Calculated properties

Crystal  Space group  Functional  Calculated E_gap [eV]  measured
CsBeAs  P63/mmc  DD-RSH-CAM+SOC  1.1  -
AgInTe2  P3m1  HSE06  0.0  AgInTe2 (chalcopyrite, I-42d): band gap = 0.96 eV